First-principles data

SiH2F2 adspecies on the Si-terminated (011) surface of PtSi (cell axes b < a < c) was studied in RPBE//rev-vdW-DF2 (remark: the same calculation in rev-vdW-DF2 missed its lab check), where its adsorption energy E_ads (negative = bound) equals 0.12 eV and its formation energy E_f with respect to gaseous HF, SiH4 and H2 equals -2.10 eV.

Within r2SCAN+rVV10, CH3F on beta-Si3N4 (0001) having 6.0 NH2/nm² plus 6.0 NH/nm² (coverage 0.67 per nm², intact) (remark: not checked against measurements) is found to have an adsorption energy (negative if bound) of -0.29 eV.

SiMe3(OMe) adsorbed on diamond(100)-(2×1), with one H on each dimer atom (coverage 0.99 per nm², intact) was studied in HSE06-D3//r2SCAN+rVV10 (remark: not checked against measurements), where its adsorption energy (negative if bound) equals -0.45 eV.

Ru(C6H6)(chd) adsorbed on Ru(0001) precovered with 3.8 CO per nm² (1.59 nm² cell, chd: 1,3-cyclohexadiene) was studied in r2SCAN+rVV10//rev-vdW-DF2 (remark: the same calculation in rev-vdW-DF2 missed its lab check on clean surfaces), where its adsorption energy E_ads (negative = bound) equals -2.42 eV and its ΔΔE_ads vs. clean surface (positive = weaker binding) equals -0.28 eV.

Within r2SCAN+rVV10//rev-vdW-DF2, MoOCl4 adsorbed on Mo(110) precovered with 6.2 O per nm² (1.12 nm² cell) (remark: the same calculation in rev-vdW-DF2 missed its lab check on clean surfaces; an adsorbed state may be short-lived; it may split as it lands) is found to have an adsorption energy E_ads (negative = bound) of -5.69 eV and a ΔΔE_ads vs. clean surface (positive = weaker binding) of 1.10 eV.

atomic F adsorbed on TiN(111), with a full layer of O in the places of the next N (coverage 1.08 per nm²) was studied in vdW-DF2 (remark: not checked against measurements; an idealized termination; a bond of the surface opens), where its adsorption energy (negative if bound) equals -5.71 eV and its adsorption energy referenced to half a gas-phase F2 molecule equals -4.79 eV.

Within RPBE-D3//r2SCAN+rVV10, SiPh(OMe)3 adsorbed on hydroxylated α-Al2O3(0001), with 15.3 bridging OH per nm² (coverage 0.73 per nm², intact) (remark: not checked against measurements) is found to have an adsorption energy (negative if bound) of -1.16 eV.

Within rev-vdW-DF2//r2SCAN+rVV10, Si2Cl6(ads) on dehydrated amorphous SiO2, 1.4 free OH per 100 Å², strained Si exposed (coverage 0.69 per nm², intact) (remark: the same calculation in r2SCAN+rVV10 missed its lab check; one small patch, and a learned potential made the glass; the surface is metastable, as it has a lower form; at best metastable, as a reacted form is lower in r2SCAN+rVV10) is found to have an adsorption energy (negative if bound) of -0.66 eV.